Hg4SF6 [P4_2/nmc, tetragonal], ion: F, by: vacancy, directions: 3 by r2SCAN (on a learned potential's structures, which DFT didn't relax again where its forces were small, with any size correction from that potential's own relaxations) -> migration barrier for F by vacancies in all three directions 0.26 eV
YOF [P-43m], ion: F, by: vacancy, directions: 3 by r2SCAN (on a learned potential's structures, which DFT didn't relax again where its forces were small, with any size correction from that potential's own relaxations) -> migration barrier for F by vacancies in all three directions 0.37 eV